Task: estimate the PBEsol on rescaled r2SCAN geometries result for the substitutional Cl-P pair (both on Cu sites) in cubic Cu (Fm3̄m) (108-site supercell, 4.59 Å apart, on lattice sites 4.37 Å apart, sharing 2 host neighbours) (remark: the same calculation in r2SCAN missed its lab check on indium's pairs in Cu and Ag).
Answer: pair binding energy (positive when binding is favorable) -0.059 eV

Q: What does RPBE on rescaled r2SCAN geometries give for the Si-F pair (Si on Al's site and F off-centre on a vacant Al site) in Al (Fm-3m) (108-site supercell, 4.48 Å apart, on lattice sites 4.88 Å apart, sharing 1 host neighbour, F beside 3 Al) (remark: the same calculation in r2SCAN missed its lab check on indium's pairs in Cu and Ag; takes r2SCAN's k-mesh correction, which is too large for this functional; may include binding to the vacancy beside F)?
A: The pair binding energy (positive when binding is favorable) is 0.020 eV.